Formula & Functional & Remark & Result \\
\hline
P6$_3$/mmc BN (0001) deposited on I4/mmm CaO$_2$ (001) & r2SCAN+rVV10 with HSE06 band edges & - & ΔE$_v$ (BN relative to CaO$_2$) -0.0870 eV; ΔE$_c$ (BN relative to CaO$_2$) 0.320 eV \\
Fm$\bar{3}$m SnTe (110) deposited on Cmcm DyCl$_3$ (001) & r2SCAN+rVV10 with HSE06 band edges & 4f levels left out & ΔE$_v$ (SnTe relative to DyCl$_3$) 4.32 eV; ΔE$_c$ (SnTe relative to DyCl$_3$) -0.207 eV \\
I4/mmm Cs2HgO2(001) on F-43m AlP(100) & r2SCAN+rVV10 with HSE06 band edges & - & ΔE$_v$ (Cs$_2$HgO$_2$ relative to AlP) 1.26 eV; ΔE$_c$ (Cs$_2$HgO$_2$ relative to AlP) 2.40 eV \\
I4$_1$/a CaMoO$_4$ (101) deposited on Fd$\bar{3}$m Si (111), lattice match 4 & r2SCAN+rVV10 with HSE06 band edges & - & ΔE$_v$ (CaMoO$_4$ relative to Si) -4.02 eV; ΔE$_c$ (CaMoO$_4$ relative to Si) -0.317 eV \\